Calculated properties

* trigonal Mo3SnS6Se2 (space group P3m1, no. 156), neutral S monovacancy (V_S) (site 6 of 6), 36 atoms per supercell, pure elements as reference: DFT (r2SCAN) (remark: doubtful: it includes the strain energy of another functional's geometry) E_f 3.35 eV
* rhombohedral PtPdAgB (platinum palladium silver boride) (space group R3m, no. 160), (11-20) slab, 9.2 Å thick film: DFT (r2SCAN) surface energy per unit area 1.44 J/m^2
* tetragonal intermetallic Fe4CoNi15 (space group P4/mmm, no. 123), Mn dopant on a Fe site (Mn_Fe) (site 2 of 2), doped with 25% manganese: DFT (r2SCAN) (remark: doubtful) lattice constant c 17.64 Å
* tetragonal AuSnSb2 (gold tin antimonide) (space group I-42d, no. 122), In dopant on a Sn site (In_Sn), site fraction 1/8: DFT (LDA) electronic DOS in a window of about ±0.4 eV centered on the Fermi energy 0.459 states/eV per atom
* Hf2Co3Ge (space group P63/mmc), (10-10) surface, 4.3 Å film: DFT (r2SCAN) workfunction 4.00 eV
* wolframite-type ScTaO4 (space group P2/c), Pt substituting for Sc, 12.5% Pt: r2SCAN+D3(BJ)-ATM computed HOMO-LUMO energy gap ΔE_HL 0.866 eV
* BaIr2GaSn (space group P4/nmm), (100) surface, 4.4 Å film: WC (remark: doubtful: it includes the strain energy of another functional's geometry) surface energy per unit area 0.93 J/m^2
* In5NAs4 (space group Imm2), Hg substituting for In (next to 2 N), 1 in 15: BLYP electronic DOS in a window of about ±0.4 eV centered on the Fermi energy 0.270 states/eV per atom
* monoclinic AlB2P2As (100) (space group C2, no. 5), 15.4 Å thick film: HSE12s+SOC computed direct gap E_g,dir 1.116 eV
* rock-salt PuSe, W dopant on a Pu site (W_Pu), site fraction 1/16: PET-OMat-S (machine-learned potential) energy of substitution 5.87 eV
* orthorhombic Zr2VCN2 (space group Imm2, no. 44): MACE-MPA-0 (machine-learned potential) enthalpy of formation -1.21 eV/atom
* triclinic Zr7C2N5 (space group P-1, no. 2), S dopant on a N site (S_N) (site 1 of 3), site fraction 1/10: SevenNet-0 (machine-learned potential) energy of substitution 1.33 eV
* CuAlGe (space group F-43m), neutral Al interstitial, 24-atom cell: MS0 electronic DOS in a window of about ±0.4 eV centered on the Fermi energy 0.274 states/eV per atom
* MoSeTe (space group Pnnm): HSE06+D3 computed energy band gap 1.27 eV
* RuInI6 (space group C2), sheet, 1 layer: rev-vdW-DF2 enthalpy of formation -0.52 eV/atom
* hexagonal TaW3Se6Te2 (space group P-6m2, no. 187), neutral Te monovacancy (V_Te), 36 atoms per supercell, pure elements as reference: r2SCAN+rVV10 E_f 2.44 eV
* tetragonal LaIrCoP2 (lanthanum iridium cobalt phosphide) (space group I-4m2, no. 119), As dopant on a P site (As_P), doped with 25% arsenic: DFT (r2SCAN) electronic DOS in a window of about ±0.4 eV centered on the Fermi energy 0.604 states/eV per atom
* rhombohedral intermetallic Ag2Cu7 (11-20) (space group R-3, no. 148), 4.6 Å thick film: DFT (LDA) (remark: doubtful: it includes the strain energy of another functional's geometry) surface energy per unit area 1.67 J/m^2
* SrNiO3 (space group Pnma): DFT (r2SCAN) volume per atom 10.9 Å^3/atom
* Ag3SbSe3Te (space group R3m): N12-SX computed energy band gap 1.55 eV
* trigonal Ga3AlPSb3 (11-20) (space group P3m1, no. 156), 6.3 Å thick film: hybrid DFT (HSE06) computed energy band gap 1.02 eV
* monoclinic intermetallic Mg4CuGa (001) (space group C2/c, no. 15), 9.5 Å thick film: optB86b-vdW (remark: doubtful: it includes the strain energy of another functional's geometry) surface energy per unit area 0.96 J/m^2
* tetragonal intermetallic Ti2NbZn (space group P4/mmm, no. 123): N12 electronic DOS in a window of about ±0.4 eV centered on the Fermi energy 1.094 states/eV per atom
* tetragonal intermetallic ScAg5 (space group P4/mmm, no. 123), Zn dopant on an Ag site (Zn_Ag) (next to 9 Ag and 1 Sc), site fraction 1/20: DFT (r2SCAN) electronic DOS in a window of about ±0.4 eV centered on the Fermi energy 0.409 states/eV per atom